Simulation summary

LDA predicts that Ag2SnGeSi2P6 [P1] (P1 order with 43% unlike pairs) (remark: doubtful: it includes the strain energy of another functional's geometry) has a formation energy from the elements of -0.04 eV per atom. PET-OMat-S (machine-learned potential) gives BaNiPb3 [I4mm] a formation energy from the elements of -0.28 eV per atom. PBEsol gives Ba4RhAg3 [R-3m] a formation energy from the elements of -0.16 eV per atom. N12 predicts that BaInGaO4 [Imma] (remark: doubtful: it includes the strain energy of another functional's geometry) has a formation energy from the elements of -1.89 eV per atom. r2SCAN gives CaCu3Si2 [C2/m] a formation energy from the elements of -0.30 eV per atom. LDA predicts that WMn2Ni [P4/mmm] (remark: doubtful: it includes the strain energy of another functional's geometry) has a formation energy from the elements of -0.01 eV per atom. r2SCAN predicts that CaCo2As2 [I4/mmm] has a formation energy from the elements of -0.62 eV per atom. BLYP predicts that FeIr2Al4 [P42/mmc] (remark: doubtful: it includes the strain energy of another functional's geometry) has a formation energy from the elements of -0.69 eV per atom.